{"compound": "low-density amorphous structure of InGaZnO4 at 4.75 grams per cubic centimetre", "system": "O atom (neighbours Ga at 1.79 Å (which has 4 O), Ga at 1.80 Å (3 O); 2.81 Å from the defect) at an O vacancy holding one H (charge -1; as H on metal; the missing O was bonded to 2 In, 1 Ga and 1 Zn; nearest metals Ga at 1.7 Å, Zn at 2.6 Å, In at 2.6 Å, In at 3.0 Å and Zn at 3.4 Å)", "method": "HSE06 ΔSCF on r2SCAN geometries", "remark": "not checked against measurements; a learned potential made the glass; it may ionize in a larger cell; metals trap two of the electrons, and in HSE06 such forms are almost never as stable as charge +1; includes a lasting rearrangement of the glass; without the cell's charged background, about 0.2 eV higher per unit of positive charge", "core-level O 1s binding-energy shift (relative to its element's mean in the defect-free film) [eV]": -0.63}
{"compound": "amorphous SiO2 after drying, with 1.4 free OH/nm² and exposed, strained Si centers", "system": "O atom (in C3H5O2; bonded to C, and to Si of the surface) of reacted EtCOOH (split into C3H5O2 (on Si) and H (on O)), coverage 0.69 × 10¹⁴ cm⁻²", "method": "PBEsol ΔSCF on r2SCAN+rVV10 geometries", "remark": "not checked against measurements; one small patch, and a learned potential made the glass; the surface is metastable, as it has a lower form; other products may be lower", "core-level O 1s binding-energy shift (relative to O bonded to C in gaseous EtCOOH) [eV]": 0.95}
{"compound": "clean monoclinic HfO2(001) slab", "system": "O atom (in C5H7O2; bonded to C, and to Hf of the surface; accepting an H bond from O) of reacted acetylacetone (enol) (split into C5H7O2 (on Hf) and H (on O)), coverage 0.95 × 10¹⁴ cm⁻²", "method": "HSE06 ΔSCF on r2SCAN+rVV10 geometries", "remark": "not checked against measurements; the surface is metastable, as it has a lower form; other products may be lower", "core-level O 1s binding-energy shift (relative to O bonded to C in gaseous Hacac) [eV]": 0.84}
{"compound": "indium zinc oxide (amorphous, 1 In per 2 Zn)", "system": "O atom (neighbours Zn at 2.02 Å (which has 5 O), Zn at 2.13 Å (5 O), In at 2.17 Å (5 O), In at 2.19 Å (5 O); 2.45 Å from the defect) at an O vacancy (charge 0; the missing O was bonded to 2 In and 3 Zn; nearest metals Zn at 2.0 Å, In at 2.0 Å, Zn at 2.1 Å, In at 2.2 Å and Zn at 2.5 Å)", "method": "HSE06 ΔSCF on r2SCAN geometries", "remark": "not checked against measurements; a learned potential made the glass; it may ionize in a larger cell", "core-level O 1s binding-energy shift (relative to its element's mean in the defect-free film) [eV]": -0.19}
{"compound": "α-Al2O3", "space_group": "R-3c", "system": "C on O's site next to interstitial H, charge -1, atom: O with 4 Al at 1.80 to 2.08 Å, 2.6 Å from the defect", "method": "PBEsol ΔSCF on r2SCAN geometries", "remark": "such values missed their lab check", "core-level O 1s binding-energy shift (relative to the perfect crystal) [eV]": -0.85}
{"compound": "bare (100)-oriented silicon surface with asymmetric dimers in a primitive (2×2) pattern", "system": "O atom (bonded to C, and to Si of the surface) of intact adsorbed HCHO, coverage 0.85 × 10¹⁴ cm⁻²", "method": "r2SCAN ΔSCF on r2SCAN+rVV10 geometries", "remark": "not checked against measurements", "core-level O 1s binding-energy shift (relative to O bonded to C in gaseous HCHO) [eV]": -3.25, "initial-state part of the O 1s shift (relative to O bonded to C in gaseous HCHO) [eV]": 0.06, "final-state (screening) part of the O 1s shift (relative to O bonded to C in gaseous HCHO) [eV]": -3.31}